Simulation summary

[rMS-RPBEl] Lu-Pt-Al compound LuPtAl in Pnma, (100) facet, 10.0 Å thick film: vacuum work function = 2.8 eV